DFT results

Formula, Space group, Functional, Remark, Mixing energy relative to TaSe₂ and TaS₂ in the P-3m1 structure [meV atom⁻¹]
Ta₂SeS₃, P3m1, LDA, doubtful: it includes the strain energy of another functional's geometry, 3.598